PBEsol predicts that the MoSi₄W (100) surface [C2/m] (t_film = 3.9 Å) has a work function φ of 4.5 eV.

PBE gives the PbSeSn₄Te₄ (110) surface [I4mm] (t_film = 9.6 Å) a valence band maximum below the vacuum level of 4.4 eV.